Within r²SCAN+rVV10, YSbSe4 (Cc) is found to have a volume per atom of 27.0 Å³ per atom. Sc2MgGeP4 (P3m1) was studied in r²SCAN+rVV10, where its volume per atom equals 20.3 Å³ per atom. SrCd2O3 (C2/m) was studied in DFT-HSE06, where its calculated smallest direct gap equals 2.40 eV. Within r²SCAN+U+rVV10, SnVF4 (P63/mmc) is found to have a formation energy from the elements of -2.52 eV atom⁻¹. Mo2CrAl3Ge3 (Fdd2) was studied in DFT-r2SCAN, where its mass per unit volume equals 6.76 g/cm3, its energy relative to competing phases equals 22 meV atom⁻¹, its energy of cohesion equals 4.34 eV atom⁻¹ and its DOS at the Fermi level equals 0.24 per eV per atom. Ga2Si2O7 (C2/m) was studied in DFT-r2SCAN, where its mass per unit volume equals 4.47 g/cm3, its energy relative to competing phases equals 60 meV atom⁻¹ and its energy of cohesion equals 5.71 eV atom⁻¹. Within DFT-r2SCAN, CaCeEuYBi2Au2O12 (P1) (remark: the magnetic order is undecided) is found to have a magnetic moment per atom of 0.00 Bohr magnetons per atom. Within r²SCAN+rVV10, a (001)-oriented Ca3Pm3Tl2ON surface (P4mm) is found to have a surface energy per unit area of 0.99 J/m2. Ag2InGe (Pmma) was studied in DFT-r2SCAN, where its magnetic moment per atom equals 0.00 Bohr magnetons per atom. Ni7Fe22O40 (P-1) was studied in the RPA on the spins' coupling (on r²SCAN+U's orbitals), where its E_AFM − EFM (RPA) equals -225 meV per magnetic atom. Within DFT-r2SCAN, Cr9Si7 (P312) is found to have a calculated Eg of 0.00 eV. Within DFT-r2SCAN, MgBe2P2 (P-4m2) is found to have a mass per unit volume of 2.14 g/cm3 and an energy of cohesion of 3.73 eV atom⁻¹.